{"compound": "Ag2Al2Se2TeS", "space_group": "P1", "method": "r2SCAN", "volume per atom [A^3/atom]": 25.1}